Computed values

compound, system, method, remark, log10 of the prefactor of the reaction from the adsorbed state in s⁻¹ (400 °C), log10 of the rate constant of the reaction from the adsorbed state in s⁻¹ (400 °C)
amorphous SiO2 with 4.1 OH per nm², "reaction O-H* + MoOF4 → O-MoOF3* + HF at a full inhibitor layer of acetic acid (bound by AcOH + OH* → C2H3O2* + H2O; 3.4 per nm²), less one molecule per cell,, 1.45 nm² cell, gas at 10 Pa", transition-state theory on r²SCAN+rVV10, not checked against measurements; one patch of a glass that a learned potential made; the slab has a lower form; with estimated vibrations, 13.2, 4.7